rev-vdW-DF2//r2SCAN+rVV10 predicts that the etch step *Ga + *NH2 + HF(g) → *Ga-F + NH3(g) (HF turning NH2 into NH3) on (NH$_2$ + H)/GaN(10-10) (1 NH$_2$ per top Ga site, 1 H per top N site) (in-plane cell area of 0.99 nm²) (remark: not checked against measurements; a barrierless path may exist; a higher saddle may lie on the way; the saddle covers only a later part of the step) has an activation energy relative to the start of the reaction path of 0.57 eV and a transition state energy E$_{TS}$ referenced to the free reactants of -0.55 eV.
r2SCAN+rVV10 predicts that a single Rh adatom at a B-type step on Rh(111) with 50% Ge in the edge row, at every other site (remark: this method missed its lab check on metal adatoms; the adatom is metastable, as it's lower once it enters or rearranges the surface; the slab's magnetism may be an artefact; the added element's arrangement is assumed) has an adatom adsorption energy at the lower step edge, referenced to the isolated atom (negative if bound) of -5.042 eV.
r2SCAN+rVV10 predicts that the reaction [C4H9O3P]H* + RuCp2 → [C4H9O3P]Ru(C5H5)* + CpH (RuCp2 = bis(cyclopentadienyl)ruthenium) at a full inhibitor layer of butylphosphonic acid (bound by BuPO3H2 + OH* → PC4H10O3* + H2O; 3.4 per nm²) on amorphous SiO2 with 4.1 OH per nm² (1.45 nm² cell) (remark: one patch of a glass that a learned potential made; the slab has a lower form) has a transition-state H–C distance (reacting atoms) of 1.54 angstrom, a transition-state Ru–O distance (reacting atoms) of 2.27 angstrom, a transition-state O–H distance (reacting atoms) of 1.12 angstrom, a shortest reacting Ru–C distance at the TS (of 5) of 2.41 angstrom and a largest of 5 reacting Ru–C interatomic distances at the saddle point of 3.65 angstrom.
HSE06-D3(BJ)//r2SCAN+rVV10 predicts that the reaction Al(hfac)2* + F* → Al vacancy + AlF(hfac)2(g) at a top Al atom (originally bonded to 5 F) on 5-coordinate surface site on α-AlF$_3$(01-12) (cell area 1.92 nm²) (remark: not checked against measurements; a state may be metastable) has a desorption energy of the volatile etch product of 3.81 eV.
r2SCAN-D4//ωB97X-D3(BJ) gives the gas-phase dissociative electron attachment e⁻ + In(OiPr)2 → In(OiPr) + OiPr⁻ (remark: not checked against measurements) a thermochemical threshold at 0 K of -0.32 eV.
ωB97M-V//ωB97X-D3(BJ) gives the gas-phase dissociation n-C4F9⁺ → 1-C4F8 + F⁺ (parent molecule: nonafluorobutyl radical) (remark: not checked against measurements) a 0 K dissociation energy of 11.02 eV.
rev-vdW-DF2//r2SCAN+rVV10 predicts that the reaction Ru(tmm)(CO)3 → Ru(tmm)(CO)2* + CO (Ru(tmm)(CO)3 = tricarbonyl(trimethylenemethane)ruthenium) on AlN(0001), with NH2 on three in four of the top Al atoms and NH3 on the rest (1.00 nm² cell) (remark: not checked against measurements; the polar slab has an unscreened field) has an energy change of reaction from isolated reactants to adsorbed products of 0.70 eV, an energy of the separated products relative to the separated reactants of 0.86 eV and a desorption energy of the gaseous by-product of 0.16 eV.
LDA predicts that vacancy-compensated Nd-doped Pca2₁ HfO$_2$, Nd on 6.25% of cation sites and vacancies on 1.56% of O sites (ε$_{biax}$ = 0%, (111) film, one Hf$_{30}$Nd$_2$O$_{63}$ SQS, monodomain, axes: 1 long, 3 along P (P = 0 in fluorite)) (remark: not checked against measurements) has a second-order elastic constant C11 of 396 GPa, a second-order elastic constant C22 of 388 GPa, a second-order elastic constant C33 of 380 GPa, a second-order elastic constant C23 of 133 GPa, a second-order elastic constant C13 of 129 GPa and a second-order elastic constant C12 of 161 GPa.